Computed values

[r²SCAN on HSE06 geometries] wurtzite ZnO in P6_3mc, molybdenum substitutional on zinc (MoZn), charge +3, spin 1/2, about Cs symmetry, nucleus: O with 1 Mo at 1.86 Å and 3 Zn at 2.10 to 2.20 Å, 1.86 Å from the atom with the most spin, mean of 2 alike (remark: in a test radical the isotropic part was over 25% off the all-electron value): isotropic ¹⁷O hyperfine coupling a = -6.29 MHz, axial ¹⁷O hyperfine coupling b (A∥ = a + 2b) = -9.06 MHz
[r²SCAN on HSE06 geometries] m-HfO2, complex of a tungsten substitutional on hafnium and a magnesium substitutional on hafnium (WHf–MgHf), charge -1, spin 1/2, about C1 symmetry, nucleus: O with 3 Hf at 2.15 to 2.26 Å and 1 W at 2.17 Å, 2.17 Å from the atom with the most spin (remark: in a test radical the isotropic part was over 25% off the all-electron value): isotropic ¹⁷O hyperfine coupling a = -6.76 MHz, axial ¹⁷O hyperfine coupling b (A∥ = a + 2b) = -4.61 MHz